Computed values

Formula	Space group	Case	Theory	Remark	Maximum zone-center phonon frequency (no LO-TO splitting) [cm⁻¹]
barium vanadium oxide (BaV2O6)	Pbam, no. 55	in the BaNb2O6 lattice	r2SCAN	without LO-TO splitting	912
hafnium niobium vanadium carbide (HfNb2VC4)	P4/mmm, no. 123	-	PBEsol	without LO-TO splitting	687
Cu2POF5	Imm2, no. 44	-	PBEsol	without LO-TO splitting	890
ordered W0.75Mo0.25S0.75Se1.25	P3m1, no. 156	at 3 GPa	GFN1-xTB (tight binding)	without LO-TO splitting	426
hafnium palladium nitride (Hf2PdN)	R-3m, no. 166	-	PBEsol	without LO-TO splitting	535
In4NPAs2	P3m1, no. 156	-	SevenNet-0 (machine-learned potential)	without LO-TO splitting	463
wolframite-type GaTaO4	P2/c	+1% uniaxial strain along [100], other dimensions held	PBEsol	without LO-TO splitting	809
potassium silver bromide (K3AgBr2)	I4/mmm, no. 139	-	PBEsol	without LO-TO splitting	116